{"compound": "RaBrF", "space_group": "P4/nmm", "method": "r2SCAN + spin-orbit coupling", "valence split off energy [eV]": 0.64, "valence spin splitting [meV]": 0.00, "valence spin splitting coefficient α [eV Å]": 0.00, "conduction spin splitting [meV]": 0.00, "conduction spin splitting coefficient α [eV Å]": 0.00}
{"compound": "chalcopyrite CuBSe2", "method": "r2SCAN + spin-orbit coupling", "valence split off energy [eV]": 0.17, "valence spin splitting [meV]": 30, "valence spin splitting coefficient α [eV Å]": 0.49, "conduction spin splitting [meV]": 0.00}
{"compound": "ThRb2TeO6", "space_group": "Fm-3m", "method": "r2SCAN + spin-orbit coupling", "valence split off energy [eV]": 0.018, "valence spin splitting [meV]": 0.00, "valence spin splitting coefficient α [eV Å]": 0.00, "conduction spin splitting [meV]": 0.00, "conduction spin splitting coefficient α [eV Å]": 0.00}
{"compound": "Be3ZnSe4", "space_group": "P-43m", "method": "r2SCAN + spin-orbit coupling", "valence split off energy [eV]": 0.40, "valence spin splitting [meV]": 0.00, "conduction split off energy [eV]": 0.006, "conduction spin splitting [meV]": 0.00}